Formula  System  Method  Remark  E_surf [J/m2]
alpha2-Ti3Al (10-10)  19.7 Å thin film  LAK  doubtful: it includes the strain energy of another functional's geometry  2.25